DFT-r2SCAN run on Ba4Sr2Ca3 in No. 12 finished: elastic constant (C44) = 11.8 GPa, elastic constant (C55) = 1.7 GPa, elastic constant (C66) = 11.4 GPa, elastic constant (C15) = 0.7 GPa, elastic constant (C25) = -0.2 GPa, elastic constant (C35) = 0.4 GPa
DFT-r2SCAN run on Hf3Fe8In in R3m finished: field gradient Vzz (In) = 0.59 ×10²¹ V/m², field gradient's asymmetry (In) = 0.00, quadrupole coupling size (In) = 10.9 MHz, highest NQR line (In) = 1.82 MHz
r²SCAN+U+rVV10 run on Ag3MnCl8 in C2/m finished: field gradient Vzz (Mn) = 3.54 ×10²¹ V/m², field gradient's asymmetry (Mn) = 0.33, quadrupole coupling size (Mn) = 28.2 MHz, highest NQR line (Mn) = 8.29 MHz
DFT-r2SCAN run on Cu4MnTe4 in No. 121 finished: nearest neighbours (Cu–Te) = 2.54 Å, nearest neighbours (Mn–Te) = 2.69 Å
DFT-r2SCAN run on Sc4C2TeS in No. 187 finished: permittivity at 633 nm (ε1) = 11, permittivity at 633 nm (ε2) = 7.8
DFT-r2SCAN run on Zr3Al in No. 139 finished: colour CIELAB (L*) = 80, colour CIELAB (a*) = -3, colour CIELAB (b*) = 1, colour CIELAB (C*) = 3
r²SCAN+U run on MnFeV4O12 in No. 5 finished: elastic constant (C11) = 103 GPa, elastic constant (C12) = 44.6 GPa, elastic constant (C13) = 39.9 GPa, elastic constant (C22) = 81.8 GPa, elastic constant (C23) = 34.3 GPa, elastic constant (C33) = 110 GPa
DFT-r2SCAN run on Gd3GaO in No. 221 finished: net moment = 0.00 μB/atom
DFT-r2SCAN run on ScNi4Zn8 in I4/mmm finished: mean Bader basin volume (Sc) = 11.6 Å³, mean Bader basin volume (Ni) = 13.2 Å³, mean Bader basin volume (Zn) = 13.6 Å³
r²SCAN+rVV10 run on Cs2Bi2PaTe6 in No. 12 finished: mean Bader charge (Cs) = 0.78 e, mean Bader charge (Bi) = 0.89 e, mean Bader charge (Pa) = 1.92 e, mean Bader charge (Te) = -0.88 e
r²SCAN+rVV10 run on Cs4CeAc3Se8 in R-3m finished: sizes of spin moments (with spin-orbit coupling, Ce) = 1.01 μB, net spin moment (with spin-orbit coupling) = 0.99 μB per formula unit
DFT-r2SCAN run on Cs2VTe2Se in No. 12 finished: Curie Weiss temperature = -244 K
r²SCAN+rVV10 run on Ba3CrS5 in No. 193 finished: quadrupole coupling size (Cr) = 2.31 MHz, highest NQR line (Cr) = 1.15 MHz
r²SCAN shifted to the HSE06 gap run on Sr2Zr3O8 in No. 12 finished: onset of direct absorption at 1 per μm = 5.84 eV, calculated onset above band gap = 0.34 eV, onset of direct absorption at 10 per μm = 6.08 eV, direct absorption at 589 nm = 0.00 per μm, efficiency of an ideal solar cell 0.5 μm thick by direct absorption = 0.0 %
r²SCAN+rVV10 run on C7H8N2O in No. 4 finished: electron mass (at 4° from a) = 1.2 m_e, electron mass (at 4° from the normal to the ab plane) = 6.3 m_e, electron mass (along b) = 13 m_e
DFT-r2SCAN run on Hf2PN in No. 194 finished: reflectance (450 nm) = 51 %, reflectance (550 nm) = 53 %, reflectance (633 nm) = 55 %, reflectance (650 nm) = 55 %